Nb6 Si5 (Ibam, no. 72) by r2SCAN => shear modulus 116 GPa, Young's modulus 290 GPa, Poisson ratio 0.25, density 6.71 g/cm³, hydrostatic bulk modulus 196 GPa, universal anisotropy index 0.10
La2 N3 Ta1 (C2/c, no. 15) by r2SCAN => field gradient Vzz (Ta) -21.6 ×10²¹ V/m², field gradient's asymmetry (Ta) 0.57, quadrupole coupling size (Ta) 1653 MHz, highest NQR line (Ta) 342 MHz
Na3LiWO5 (P-1) by r2SCAN shifted to the HSE06 gap => refractive index at 589 nm (at 18° from c) 1.87, refractive index at 589 nm (at 29° from a) 1.89, refractive index at 589 nm (at 38° from b) 1.97
Al3 Ir1 Si2 Zr3 (P-62m, no. 189) by r2SCAN => unscreened plasma energy of free electrons 2.79 eV, least unscreened plasma energy over polarisations 1.95 eV, lowest plasmon 18.02 eV, sunlight absorbed by an opaque piece 46 %, daylight through a 10 nm film 22 %, width of hyperbolic range 0.00 eV
Np2 O7 Tl2 (C2/m, no. 12) by r2SCAN+U => volume 17.7 Å³/atom
Bi2 Cu1 S6 U1 (R3, no. 146) by r2SCAN+rVV10 => field gradient Vzz (Cu) 7.65 ×10²¹ V/m², field gradient's asymmetry (Cu) 0.00, quadrupole coupling size (Cu) 40.7 MHz, highest NQR line (Cu) 20.4 MHz
Al2 Cl8 V1 (C2/c, no. 15) by r2SCAN+U+rVV10 => quadrupole coupling size (V) 0.517 MHz, highest NQR line (V) 0.111 MHz
Cr1 O8 Sc2 Te1 (Cmmm, no. 65) by r2SCAN => elastic constant (C11) 487 GPa, elastic constant (C12) 25.6 GPa, elastic constant (C13) 162 GPa, elastic constant (C22) 343 GPa, elastic constant (C23) 98.5 GPa, elastic constant (C33) 410 GPa